Task: estimate the r2SCAN+rVV10 result for CaCo$_{3}$ZnAl (space group P2/m, No. 10).
Answer: volume 15 Å³/atom

Q: What does r2SCAN+SOC give for Ti6InSb2 (space group P-62m)?
A: The volume is 19 Å³/atom.